Simulation summary

Within r2SCAN meta-GGA, CoInAs in Pmn21 is found to have a volume of 19 Å³/atom.

Within r2SCAN meta-GGA, L12 YPd3 in Pm-3m is found to have a states at the Fermi level per eV per atom of its element (Y 4d) of 0.35 and a states at the Fermi level per eV per atom of its element (Pd 4d) of 0.13.

Within r2SCAN meta-GGA, rhombohedral Sm$_2$Co$_{15}$Ga$_2$ in #166 is found to have a formation energy of -0.1 eV/atom.

orthorhombic barium selenate in #62 was studied in r2SCAN meta-GGA, where its electron density of states mass equals 0.57 m_e, its effective density of conduction states at 300 K equals 1.1e+19 per cm³, its distance to the next conduction band equals 0.68 eV, its hole mass equals 5.7 m_e, its hole density of states mass equals 8.4 m_e and its effective density of valence states at 300 K equals 6.1e+20 per cm³.